Computed values

r2SCAN+rVV10 predicts that a Ba4HfAs4(100) slab in No. 218 (remark: may be polar) has a surface energy of 0.70 J/m².

Meep, on r2SCAN with the gap of HSE06 gives Sc2WO6 in No. 150 (gap: HSE06, wavelength: 193, period: 100, width: 30, height: 150) a wire-grid extinction ratio at 193 nm of 37.5 dB and a wire-grid transmittance at 193 nm of 26 %.

r2SCAN predicts that ordered Mg0.2Zn0.8O in No. 87 has a formation energy of -1.82 eV per atom.

r2SCAN gives TiCrSi4 in No. 22 a largest atomic moment of 1.33 μB, a magnetisation of 0.00 T, a size of the spin polarisation at Fermi level of 0.00 % and a lead of parallel spins over the best other order of -13 meV per magnetic atom.

r2SCAN+rVV10 gives KPbO3 in No. 221 a spin polarisation of the current, negative for the minority spin of -82 %, a root-mean-square Fermi velocity of 2.78 10⁵ m/s, a lowest plasma frequency of any direction of 2.74 eV, a resistivity times mean free path of 19.5 10⁻¹⁶ Ω m², a resistivity times mean free path, along the best axis of 19.5 10⁻¹⁶ Ω m² and a resistivity times mean free path, along the worst axis of 19.5 10⁻¹⁶ Ω m².

r2SCAN+U gives Pb3Cu2O4 in No. 128 (temperature: 300) a lattice thermal conductivity in its best direction at 300 K by the Boltzmann equation in r2SCAN+U of 2.34 W/(m K), a mean lattice thermal conductivity with one isotope of each element at 300 K by the Boltzmann equation in r2SCAN+U of 1.73 W/(m K), a share of the heat-carrying phonons' scattering that is by four-phonon collisions at 300 K by the Boltzmann equation in r2SCAN+U of 13.2 %, a free path beyond which half of the heat is carried at 300 K by the Boltzmann equation in r2SCAN+U of 33.5 nm, a lattice thermal conductivity along a at 300 K by the Boltzmann equation in r2SCAN+U of 1.42 W/(m K) and a lattice thermal conductivity along b at 300 K by the Boltzmann equation in r2SCAN+U of 1.42 W/(m K).

r2SCAN+rVV10 predicts that Be2PH in No. 166 has a formation energy of -0.12 eV per atom.

HSE06 with spin-orbit coupling where it matters, over all directions predicts that Sc3Al3C2O5 in P63/mmc has an electron effective mass of 0.50 electron masses.

phonons alone in PBEsol, with the spins held in order, at 300 K gives Y2Fe3Co in No. 166 a phonon-limited resistivity at 300 K of 20.93 μΩ cm and a phonon-limited mean free path of electrons at 300 K of 7.1 nm.

r2SCAN gives Na4ZnO3 in No. 9 a largest coupling of a longitudinal thickness vibration of 9.4 %, a largest longitudinal piezoelectric strain coefficient of 18.8 pC/N, a largest longitudinal piezoelectric stress coefficient of 0.91 C/m², a largest transverse coefficient e31,f of a clamped film of 0.86 C/m², a largest longitudinal piezoelectric voltage coefficient of 176.3 mV m/N and a largest harvesting figure e31,f²/ε of 7.5 GPa.

PBE0 gives Ca2ScNbSi2O10 in No. 2 a formation energy of -3.18 eV per atom.

r2SCAN+rVV10 predicts that TlAlO2 in No. 155 has a formation energy of -2.38 eV per atom.

r2SCAN predicts that NdAg3As in No. 11 (non-spin-polarized) (remark: 4f levels left out) has a computed band gap of 0.00 eV.

Boltzmann equation in r2SCAN+rVV10 predicts that NaMg2AlS4 in Pmn21 (temperature: 300, grain: 20) has a mean lattice thermal conductivity at 300 K by the Boltzmann equation in r2SCAN of 5.70 W/(m K), a lattice thermal conductivity in its worst direction at 300 K by the Boltzmann equation in r2SCAN of 5.03 W/(m K), a ratio of the best direction's lattice thermal conductivity to the worst's at 300 K by the Boltzmann equation in r2SCAN of 1.27, a mean width of the phonons, as a share of their frequency, at 300 K by the Boltzmann equation in r2SCAN of 1.42 %, a share of the lattice thermal conductivity that is tunnelling between modes at 300 K by the Boltzmann equation in r2SCAN of 4.20 % and a mean lattice thermal conductivity in r2SCAN with dispersion forces at 300 K in grains of 20 nm of 2.2 W/(m K).

r2SCAN gives Bi3Rh3O11 in P-3m1 a magnetic moment of 0.00 μB per atom.

r2SCAN predicts that the (011) surface of BaAgP3 in P212121 (remark: perhaps lowered by a distortion) has a surface energy of 0.57 J/m².

r2SCAN predicts that La2NbIr3Be12 in No. 191 has a resistivity at 300 K of a square wire 8 nm wide in r2SCAN of 18.9 μΩ cm.

r2SCAN predicts that ordered ZnSb1.5As0.5 in No. 14 has a magnetic moment of 0.00 μB per atom.

r2SCAN predicts that a Ca3SbO(211) slab in No. 221 has a surface energy of 0.36 J/m².

r2SCAN+rVV10 predicts that the (111) surface of BiV3O9 in C2/m has a surface energy of 0.54 J/m².

r2SCAN+U predicts that CaSmFeO4 in No. 39 has a volume of 12.6 Å³ per atom.

HSE06 gives LiAu in F-43m a formation energy of -0.01 eV per atom.

r2SCAN gives CoFe2Te3 in No. 44 a density of 5.56 g/cm³, an energy above competing phases of 192 meV/atom and a cohesive energy of 3.44 eV/atom.

r2SCAN gives a TiMoN2(10-10) slab in No. 194 a work function of 3.68 eV.